Calculated properties

At the PBEsol level, a ScZr4N5(110) slab (I4/m) (film thickness 10.1 Å) shows a density of states within about 0.2 eV of the Fermi energy of 0.347 states/eV per atom.

At the mBEEF level, a neutral vacancy on the Pt sublattice (site 1 of 2) in Ba2Pt6SnGe (C2/m) (supercell of 30 atoms) shows a density of states within about 0.4 eV of the Fermi energy of 0.356 states/eV per atom.

At the LDA level, Zn substituting for Al in CuInAl (Ima2) (12.5% Zn) shows a density of states within about 0.4 eV of the Fermi energy of 0.356 states/eV per atom.

According to r2SCAN, Sn substituting for In (next to 11 Ag and 1 In) in Ag13In3 (Amm2) (1 in 6) has a density of states within about 0.4 eV of the Fermi energy of 0.256 states/eV per atom.

According to PET-OMat-S+D3(BJ) (machine-learned potential), ZrSnS2Se2 (Pmn21) has a formation energy of -0.93 eV/atom.

At the HSE06 level, TiAl3 (C2/m) shows a density of states within about 0.4 eV of the Fermi energy of 0.365 states/eV per atom.

According to r²SCAN+SOC, a neutral Nb-on-Zr antisite defect in ZrTi3NbN5 (R3m) (40-atom simulation cell, with respect to the elemental phases) (remark: doubtful: it includes the strain energy of another functional's geometry) has an energy of formation of 1.14 eV.

At the SCAN level, LaAl2Ge2 (P-3m1) shows a density of states within about 0.4 eV of the Fermi energy of 0.352 states/eV per atom.

At the r2SCAN level, a Cu-for-Mg substitution in MgZrSb2 (P-3m1) (1-in-9 replacement) shows a density of states within about 0.4 eV of the Fermi energy of 0.300 states/eV per atom.

According to HSE06, a Si-for-Al substitution (site 6 of 6) in CoCu3Al6 (P3m1) (1-in-18 replacement) (remark: doubtful: it includes the strain energy of another functional's geometry) has a substitution energy E_sub of 1.01 eV.

According to LDA, a P-for-S substitution (2-fold site) in PdGeS2Se (C2/m) (1-in-12 replacement) (remark: doubtful: it includes the strain energy of another functional's geometry) has a substitution energy E_sub of 1.74 eV.

At the r2SCAN level, a neutral N vacancy in Ca6Mg2N (Fm-3m) (36-atom cell, from the pure elements) shows an energy of formation of 3.09 eV.

According to r2SCAN, a neutral vacancy on the Sn sublattice (next to 2 C) in Sn2Ge5C (Pm) (32-atom simulation cell, with respect to the elemental phases) has an energy of formation of 1.67 eV.

According to PBEsol, the (110) surface of HfZr2NbN4 (P4/mmm) (6.7 Å film) has a density of states within about 0.2 eV of the Fermi energy of 0.459 states/eV per atom.

At the r2SCAN level, a neutral Ir vacancy in La3IrAu (Cmcm) (30-atom cell) shows an average outward relaxation of the first-neighbor shell around the defect of 0.019 Å and a max. displacement of host atoms of 0.094 Å.

At the PBEsol level, a neutral vacancy on the Cu sublattice in MnNiCu2 (P4/mmm) (32-atom simulation cell, with respect to the elemental phases) shows an energy of formation of 1.41 eV.